Simulation summary

Pt(001) top electrode / P4mm PbTiO3(001) / SrO-terminated SrRuO3(001) bottom electrode stack under short-circuit conditions, 17 cation planes thick, ending in TiO2, cubic perovskite SrRuO3 and fcc Pt strained to fit the film, abrupt single-domain model, polarized away from the top interface, reached by spontaneous reversal from the opposite polarity, planes counted from the interface that the polarization points away from by r2SCAN+rVV10 (remark: not checked against measurements) => polar cation–anion off-centring along the film normal in cation layer 7 0.27 Å, polar cation–anion off-centring along the film normal in cation layer 8 0.34 Å, polar cation–anion off-centring along the film normal in cation layer 9 0.27 Å, polar cation–anion off-centring along the film normal in cation layer 10 0.34 Å, polar cation–anion off-centring along the film normal in cation layer 11 0.27 Å, polar cation–anion off-centring along the film normal in cation layer 12 0.34 Å
a shorted capacitor of tetragonal (P4mm) BaTiO3 (001) between Pt(001) electrodes, 17 cation planes thick, ending in TiO2, fcc Pt strained to fit the film, abrupt single-domain model, with Hf in place of all the outermost cations at its top interface, polarized toward the top interface, reached by spontaneous reversal from the opposite polarity, planes counted from the interface that the polarization points away from by r2SCAN+rVV10 (remark: not checked against measurements) => polar cation–anion off-centring along the film normal in cation layer 7 0.15 Å, polar cation–anion off-centring along the film normal in cation layer 8 0.13 Å, polar cation–anion off-centring along the film normal in cation layer 9 0.15 Å, polar cation–anion off-centring along the film normal in cation layer 10 0.14 Å, polar cation–anion off-centring along the film normal in cation layer 11 0.15 Å, polar cation–anion off-centring along the film normal in cation layer 12 0.13 Å
(0001)-oriented wurtzite Al0.67Sc0.33N between short-circuited titanium-terminated TiN(111) electrodes, 8 cation planes thick, ordered alloy with zigzag chains of the rarer cation, rock-salt TiN strained to fit the film, abrupt single-domain model, polarized from bottom to top, with one added H atom in the layer of cation plane 3 from the bottom, one per 55 Å², neutral cell, planes counted from the interface that the polarization points away from by r2SCAN+rVV10 (remark: not checked against measurements; the electrode is strained by up to 5.6%) => polar cation–anion off-centring along the film normal in cation layer 7 0.55 Å, polar cation–anion off-centring along the film normal in cation layer 8 0.59 Å
shorted metal/AlN/metal structure ((0001)-oriented wurtzite film, Ru(0001) electrodes), 8 cation planes thick, hcp Ru strained to fit the film, abrupt single-domain model, with 1/3 H added for each outermost cation at its top interface, polarized away from the top interface, planes counted from the interface that the polarization points away from by r2SCAN+rVV10 (remark: not checked against measurements) => polar cation–anion off-centring along the film normal in cation layer 7 0.59 Å, polar cation–anion off-centring along the film normal in cation layer 8 0.63 Å
a shorted capacitor of polar (Pca21) Hf0.5Zr0.5O2 (001) between O-ended RuO2(100) electrodes, 8 cation planes thick, ordered alloy, rutile RuO2 strained to fit the film, abrupt single-domain model, polarization counted from cubic fluorite, with 1 O added for each outermost cation at its top interface, polarized away from the top interface, planes counted from the interface that the polarization points away from by r2SCAN+rVV10 (remark: not checked against measurements) => polar cation–anion off-centring along the film normal in cation layer 7 0.18 Å